r2SCAN+U+rVV10 predicts that AgCoF6 in P-1 has a modulus of elasticity in shear of 21 GPa and a Young modulus of 53 GPa.

DFT (r2SCAN) predicts that InGaAsP in R3m has a theoretical density of 4.97 g/cm³, a signed distance to the hull of all other phases (positive above) of 90 meV atom⁻¹ and a cohesive energy of 3.24 eV/atom.

r2SCAN+rVV10 gives wurtzite GaP in P6_3mc a modulus of elasticity in shear of 57 GPa and a Young modulus of 141 GPa. When GaP (F-43m) is measured, the shear modulus is 56.5 GPa and the Young's modulus is 142 GPa.

DFT (r2SCAN) gives the (10-2) surface of CaBO2(OH) in P21/c a surface formation energy of 0.60 J m⁻².

r2SCAN+Gutzwiller predicts that GaIr2O6 in P4_2/mnm has a mass enhancement in the Gutzwiller approximation of 1.07, a Gutzwiller linear specific-heat coefficient γ per f.u. of 10.1 mJ/(mol K²) and a single-axis root-mean-square local moment of the most magnetic atom in the Gutzwiller approximation of 1.37 μB.

r2SCAN+rVV10 predicts that the (101) surface of Ba2ZnSe3 in Pnma has a surface formation energy of 0.61 J m⁻².

diffusion Monte Carlo on cohesion (with LDA's fixed nodes) gives MgSiF6 in R-3 an atomisation energy per atom calculated with diffusion QMC of 5.111 eV/atom.

r2SCAN+U predicts that Ni7O8 in Fm-3m has a theoretical band gap E_g of 1.45 eV.

hybrid DFT (HSE06) predicts that CdInAsS in R3m has a theoretical band gap E_g of 0.92 eV.

r2SCAN, with a core hole predicts that ZrGe2O6 in P-31m (element: O) has an average O 1s core-electron binding energy (CEBE) in the core-hole approach of 528.34 eV and a span of 1s XPS binding energies over all oxygen sites of 0.00 eV.

DFT (r2SCAN) predicts that Ca4AsCl5 in Cmmm has a bulk modulus K of 35 GPa.

DFT (r2SCAN) predicts that Ca2LaSbO6 in P2_1 (spin-unpolarized) has a theoretical density of 5.31 g/cm³ and a cohesive energy of 5.69 eV/atom.